Simulation summary

According to HSE06 hybrid DFT, Na<sub>3</sub>VTe<sub>4</sub> (P-43m, cubic) has an effective mass of electrons of 2.80 m_e.
At the PBEsol+D3(BJ) level, CFN (Pmmn, orthorhombic) shows an effective mass of electrons of 1.70 m_e.
According to DFT (PBEsol), lithium pertechnetate (LiTcO<sub>4</sub>) (Cmcm, orthorhombic) has an effective mass of electrons of 2.06 m_e.
According to r2SCAN meta-GGA, Cd<sub>2</sub>BeS<sub>2</sub>Se (Imm2, orthorhombic) has an effective mass of electrons of 0.19 m_e.